Computed values

[ωB97M-V//PBE0-D3(BJ)] the gas-phase reaction Ni(PF3)3 → Ni(PF3)2 + PF3 (remark: this method missed its lab check): Gibbs energy of reaction at 500 K and 1 bar = 53 kJ/mol, Gibbs energy of reaction at 700 K and 1 bar = 17 kJ/mol
[r2SCAN on HSE06 geometries] cubic Y2O3 [Ia-3], Al-Hf pair (Al_Y–Hf_Y), charge 0, spin 1/2, on the Y site with 6 O at a mean 2.28 Å and the Y site with 6 O at a mean 2.28 Å, about C1 symmetry, nucleus: O with 1 Hf at 2.08 Å and 3 Y at 2.27 to 2.33 Å, 4.16 Å from the atom with the most spin: quadrupole coupling eQVzz/h of ¹⁷O = -0.95 MHz, net spin on the atom (in its Voronoi cell) = 0.053 electrons